CuLaMgSn<sub>2</sub> (space group No. 119) was studied in DFT (r2SCAN), where its plasma frequency equals 3.24 eV, its v<sub>F</sub>,rms equals 3.98 ×10⁵ m/s, its ρ·λ equals 21.2 ×10⁻¹⁶ Ω m², its min. plasma freq. equals 2.85 eV, its maximum plasma frequency equals 3.89 eV and its resistivity × MFP along the best axis equals 13.9 ×10⁻¹⁶ Ω m².